First-principles data

[DFT (r2SCAN)] a-In-Zn-O (cation ratio In:Zn = 2:1), In atom (bonded to 6 O; 2.80 Å from the defect) at an O vacancy with one H 2.5 Å away (charge -1; as H on metal; the missing O was bonded to 4 In; the metals nearest to the vacant site are In at 1.6 Å, In at 1.9 Å, In at 2.4 Å, In at 2.6 Å and Zn at 3.6 Å) (remark: such values missed their lab check, which had only other elements; a learned potential made the glass; it may ionize in a larger cell; metals trap two of the electrons, and in HSE06 such forms are almost never as stable as charge +1): ¹¹⁵In nuclear quadrupole coupling constant (C_Q) = -164 MHz, EFG asymmetry parameter η = 0.70
[DFT (r2SCAN)] amorphous In-Zn oxide (In:Zn = 5:1), In atom (bonded to 6 O; 3.25 Å from the defect) at an O vacancy holding two H (charge 0; as two H on metals; the missing O was bonded to 3 In; nearest metals In at 2.0 Å, In at 2.1 Å, In at 2.2 Å, In at 3.3 Å and Zn at 3.3 Å) (remark: such values missed their lab check, which had only other elements; a learned potential made the glass): ¹¹⁵In nuclear quadrupole coupling constant (C_Q) = -281 MHz, EFG asymmetry parameter η = 0.48
[LAK on r2SCAN geometries] a-In-Ga-O (cation ratio In:Ga = 3:1), In atom (bonded to 5 O; 2.70 Å from the defect) at an O vacancy (charge 0; the missing O was bonded to 3 In and 1 Ga; nearest metals In at 1.8 Å, In at 2.0 Å, Ga at 2.1 Å, In at 2.7 Å and Ga at 3.7 Å) (remark: such values missed their lab check, which had only other elements; a learned potential made the glass; it may ionize in a larger cell; the sign means little, as η is near 1): ¹¹⁵In nuclear quadrupole coupling constant (C_Q) = -215 MHz
[HSE06 on r2SCAN geometries] a-In-Ga-O (cation ratio In:Ga = 2:1), In atom (bonded to 6 O; 3.88 Å from the defect) at interstitial H (charge -1; as a hydroxyl; nearest metals Ga at 2.3 Å, In at 2.4 Å, In at 2.5 Å, In at 2.7 Å and In at 2.8 Å) (remark: such values missed their lab check, which had only other elements; a learned potential made the glass; it may ionize in a larger cell; metals trap two of the electrons, and in HSE06 such forms are almost never as stable as charge +1; the sign means little, as η is near 1): ¹¹⁵In nuclear quadrupole coupling constant (C_Q) = 169 MHz
[LAK on r2SCAN geometries] a-In-Ga-O (cation ratio In:Ga = 1:2), In atom (bonded to 7 O; 3.02 Å from the defect) at interstitial H (charge -1; as a hydroxyl; nearest metals Ga at 2.3 Å, Ga at 2.5 Å, In at 2.5 Å, Ga at 2.9 Å and In at 3.0 Å) (remark: such values missed their lab check, which had only other elements; a learned potential made the glass; metals trap two of the electrons, and in HSE06 such forms are almost never as stable as charge +1; includes a lasting rearrangement of the glass): ¹¹⁵In nuclear quadrupole coupling constant (C_Q) = 243 MHz
[LAK on r2SCAN geometries] amorphous In-Ga-Zn oxide (In:Ga:Zn = 2:3:1), In atom (bonded to 5 O; 2.88 Å from the defect) at interstitial H (charge +1; as a hydroxyl; nearest metals Ga at 2.6 Å, Zn at 2.6 Å, In at 2.7 Å, In at 2.7 Å and In at 2.7 Å) (remark: such values missed their lab check, which had only other elements; a learned potential made the glass; the structure isn't a minimum in HSE06; includes a lasting rearrangement of the glass): ¹¹⁵In nuclear quadrupole coupling constant (C_Q) = 183 MHz
[HSE06 on r2SCAN geometries] a-In-Ga-O (cation ratio In:Ga = 1:1), In atom (bonded to 4 O and 2 H; to 5 O without the defect; 1.94 Å from the defect) at an O vacancy holding two H (charge 0; as two H on metals; the missing O was bonded to 3 In and 1 Ga; nearest metals In at 1.9 Å, In at 2.1 Å, Ga at 2.4 Å, In at 2.5 Å and In at 3.9 Å) (remark: such values missed their lab check, which had only other elements; a learned potential made the glass): ¹¹⁵In nuclear quadrupole coupling constant (C_Q) = -250 MHz